Q: What does r²SCAN give for orthorhombic Sr2YScPt4Zn2 (space group C222, no. 21)?
A: The crystallographic density D_x is 9.193 g/cm³, the average nearest-neighbor distance is 2.805 Å, the cell length a is 6.031 Å, the b lattice parameter is 12.11 Å, the unit cell dimension c is 6.035 Å and the Sc–neighbour distance averaged over the 8 closest atoms is 2.841 Å.

Task: estimate the HISS+SOC result for monoclinic Sc3Se2S2 (space group C2/m, no. 12) (ε_biax = +1% in the (001) plane).
Answer: calculated bandgap energy 0.00 eV